Simulation summary

TaWS2Se2 (space group P-3m1) by rVV10 -> lowest q = 0 optical phonon frequency ν_opt (minus sign if imaginary) 13.62 1/cm
hexagonal ZrMgS₂ (space group P6₃/mmc) by SOGGA11 -> lowest q = 0 optical phonon frequency ν_opt (minus sign if imaginary) 79.25 1/cm
orthorhombic NiPtCo₅Fe₅ (space group Imm2) by MACE-MPA-0 (machine-learned potential) -> lowest q = 0 optical phonon frequency ν_opt (minus sign if imaginary) 95.12 1/cm
rhombohedral AuLi₃S₂ (space group R32) by SG4 -> lowest q = 0 optical phonon frequency ν_opt (minus sign if imaginary) -98.66 1/cm, one-third of the trace of the high-frequency dielectric tensor 4.145, directionally averaged long-wavelength refractive index 2.036, birefringence Δn (ne − no) 0.353
La3PbB (space group Pm-3m) by PET-OMat-S (machine-learned potential) -> lowest q = 0 optical phonon frequency ν_opt (minus sign if imaginary) 26.62 1/cm
monoclinic CdAl₇Ir₂Sr₂ (space group P2/m) by DFT (PBEsol) -> lowest q = 0 optical phonon frequency ν_opt (minus sign if imaginary) 60.62 1/cm
CdZn4SSe4 (space group I-4m2) by Stillinger-Weber (force field) -> lowest q = 0 optical phonon frequency ν_opt (minus sign if imaginary) 56.55 1/cm
rhombohedral TiBaP₂ (space group R-3m) by DFT (PBEsol) -> lowest q = 0 optical phonon frequency ν_opt (minus sign if imaginary) 113.8 1/cm
tetragonal CuSrOF (space group P4/nmm) by DFT (PBEsol) -> lowest q = 0 optical phonon frequency ν_opt (minus sign if imaginary) -262.4 1/cm
orthorhombic AlAuSr₂ (space group Amm2) by HSEsol -> lowest q = 0 optical phonon frequency ν_opt (minus sign if imaginary) 52.49 1/cm
V2TiTa2C5 (space group R3m) by SevenNet-l3i5 (machine-learned potential) -> lowest q = 0 optical phonon frequency ν_opt (minus sign if imaginary) 79.92 1/cm
hexagonal NiPtBa₂Sb₂ (space group P-6m2) by hybrid DFT (HSE06) -> lowest q = 0 optical phonon frequency ν_opt (minus sign if imaginary) -73.68 1/cm
tetragonal Cu₃Ag₂Co₂ (space group I4mm) by PET-OMat-S (machine-learned potential) -> lowest q = 0 optical phonon frequency ν_opt (minus sign if imaginary) 62.15 1/cm
hexagonal ordered Sc₀.₇₅Ga₀.₂₅N (space group P-6m2) by DFT (r2SCAN) -> lowest q = 0 optical phonon frequency ν_opt (minus sign if imaginary) 146.4 1/cm
Mg3ZnO4 (space group Pmmm), +2% biaxial strain in the (100) plane, other dimensions held by DFT (PBEsol) -> lowest q = 0 optical phonon frequency ν_opt (minus sign if imaginary) 137.7 1/cm, one-third of the trace of the high-frequency dielectric tensor 3.706, directionally averaged long-wavelength refractive index 1.925
hexagonal Al₂₃Ta₄ (space group P6₃/mmc) by DFT (PBEsol) -> lowest q = 0 optical phonon frequency ν_opt (minus sign if imaginary) 53.04 1/cm